Calculated properties

monoclinic CaH4CdO4 in P2/m, ultrathin sheet, 3 ML
functional: PBE+D3(BJ)
calculated E_gap: 2.73 eV

monoclinic GeSi2N4 in Pm
functional: PBE+D3(BJ)
remark: doubtful: it includes the strain energy of another functional's geometry
formation energy per atom: -0.81 eV atom⁻¹

rhombohedral AgHF2 (silver bifluoride) in R-3m
functional: SevenNet-l3i5 (machine-learned potential)
formation energy per atom: -1.33 eV atom⁻¹

rhombohedral LuScSbBi in R3m
functional: PET-OMAD-S (machine-learned potential)
lowest optical-branch frequency at the BZ center (negative for an imaginary mode): 84.69 cm-1

tetragonal MgTaNbO6(100) slab in P-421m, 4.7 Å thick film
functional: r2SCAN meta-GGA
average nearest-neighbour interatomic distance: 1.871 angstrom
separation of the film's two opposite outermost atomic planes: 4.392 angstrom
separation of the closest pair of atoms: 1.789 angstrom

monoclinic NbW2S6 in Cm
functional: r²SCAN+D3(BJ)
mean spacing of neighbouring layers: 6.053 angstrom

orthorhombic Ti3VSi2Ge2 in Pmmm, Sn dopant on a Ge site, on 1 of 8 sublattice sites
functional: r2SCAN meta-GGA
lattice parameter a: 3.596 angstrom
length of lattice vector b: 4.455 angstrom
lattice parameter c: 7.514 angstrom
average distance from the dopant site to its 12 nearest neighbors: 2.844 angstrom
ΔV_atom/V_atom: 1.560 %

trigonal ordered MoS1.5Te0.5 in P3m1, neutral S on the Mo site (next to 3 S and 3 Te), simulation box of 24 atoms
functional: PBE+D3(BJ)
mean outward displacement of first-shell atoms from the defect site: 0.078 angstrom
maximum change in position of a host atom: 0.115 angstrom

L11 NiCu in R-3m
functional: BLYP
remark: doubtful: it includes the strain energy of another functional's geometry
formation energy per atom: 0.07 eV atom⁻¹

orthorhombic ordered WGe0.5Si1.5(010) slab in Amm2, 6.9 Å thick film
functional: DFT (PBE)
γ_surf: 2.06 J m-2

monoclinic InGa2N3 in Cm
functional: PBEsol+D3(BJ)
average electron effective mass: 0.11 mₑ

orthorhombic Nb2W3(010) slab in Fmmm, 6.8 Å thick film
functional: r2SCAN meta-GGA
DOS near EF (about ±0.2 eV): 0.986 states/eV per atom

orthorhombic ordered Zr0.5Ti0.5N(010) slab in Pmmn, 4.5 Å thick film
functional: DFT (PBE)
average nearest-neighbour interatomic distance: 2.130 angstrom
separation of the film's two opposite outermost atomic planes: 2.298 angstrom
separation of the closest pair of atoms: 2.092 angstrom

hexagonal HfWN2(11-20) slab in P-6m2, 8.7 Å thick film
functional: DFT-LDA
γ_surf: 2.83 J m-2

tetragonal Lu2Si4TaNbO16 in P-4m2, neutral O vacancy defect (site 2 of 4), 24-site supercell, all Δμ = 0 relative to the elemental phases
functional: rSCAN
remark: doubtful: it includes the strain energy of another functional's geometry
E_form: 5.93 eV

wurtzite aluminum nitride(10-10) slab in P63mc, 8.1 Å thick film
functional: DFT-LDA
calculated Eg (direct): 2.654 eV
experiment: bulk AlN (P63mc): band gap 6.28 eV

trigonal Zn3S2Se(11-20) slab in P3m1, 5.8 Å thick film
functional: DFT (PBEsol)
ionization energy: 5.87 eV

monoclinic PtPdSe4(010) slab in P21/c, 8.9 Å thick film
functional: HSE06@PBE
calculated E_gap: 0.87 eV

hexagonal ordered InSe0.5S0.5 in P63mc, ultrathin sheet, 1L nanosheet
functional: rVV10
remark: doubtful
electron affinity: 5.00 eV

hexagonal WCr2P3 in P-6m2, neutral P vacancy defect (next to 6 Cr), simulation box of 24 atoms
functional: DFT (PBEsol)
mean outward displacement of first-shell atoms from the defect site: 0.038 angstrom
maximum change in position of a host atom: 0.098 angstrom

rhombohedral TiNbH4 in R-3m
functional: optB88-vdW
DOS near EF (about ±0.4 eV): 0.398 states/eV per atom

trigonal GeSi5C6 in P3m1, P dopant on a C site (site 6 of 6), on 1 of 24 sublattice sites
functional: DFT-LDA
remark: doubtful
total magnetic moment per cell: 0.000 Bohr magnetons
maximum site-projected spin moment: 0.000 Bohr magnetons

monoclinic NbWSi4(010) slab in P21/m, 9.1 Å thick film
functional: DFT (PBE)
DOS near EF (about ±0.2 eV): 0.570 states/eV per atom

monoclinic Al4GeO8 in C2/m
functional: MACE-MPA-0+D3(BJ) (machine-learned potential)
remark: without LO-TO splitting
highest-frequency Γ mode without LO–TO splitting: 854 cm-1